Simulation summary

With r²SCAN, we obtain for C9H13NO3 (P-1) an Eg (r2SCAN, no SOC) of 4.90 eV.
Calculations on Ce3As2N2 (C2/m) with r²SCAN yield an Eg (r2SCAN, no SOC) of 0.47 eV.
With r²SCAN, we obtain for LaZn3N3 (P63/mmc) an Eg (r2SCAN, no SOC) of 1.08 eV.
With r²SCAN, we obtain for RbK4Cl5 (C2/m) an Eg (r2SCAN, no SOC) of 5.85 eV.
With r²SCAN, we obtain for C20H30Li2N2O12 (P-1) an Eg (r2SCAN, no SOC) of 2.40 eV.
Calculations on RbMgInBr6 (P-31c) with r²SCAN yield an Eg (r2SCAN, no SOC) of 3.48 eV.
Calculations on C17H16INO2 (P21) with r²SCAN yield an Eg (r2SCAN, no SOC) of 3.03 eV.
With r²SCAN, we obtain for LiThBiS (P4/nmm) an Eg (r2SCAN, no SOC) of 0.42 eV.